DFT results

Task: estimate the rev-vdW-DF2 result for decomposition of adsorbed Mo(PF$_{2}$)$_{2}$(PF$_{3}$) to adsorbed Mo(PF$_{2}$)$_{2}$ and adsorbed PF$_{3}$ on the Mo(110) surface (remark: this method missed its lab check; a ligand is bound by another atom than usual; the saddle is mainly another motion than the bond's breaking; a reactant or product has no intact minimum; further bonds break past the saddle).
Answer: barrier height from the adsorbed reactant to the transition state 0.06 eV

Task: estimate the rev-vdW-DF2 result for the H-transfer step from adsorbed CH$_{3}$C(CH$_{2}$)CC(CH$_{2}$)CH$_{3}$ to the Ru(10$\bar{1}$1) surface, CH$_{3}$C(CH$_{2}$)CC(CH$_{2}$)CH$_{3}$* → CH$_{3}$C(CH)CC(CH$_{2}$)CH$_{3}$* + H* (remark: this method missed its lab check).
Answer: barrier height from the adsorbed reactant to the transition state 0.24 eV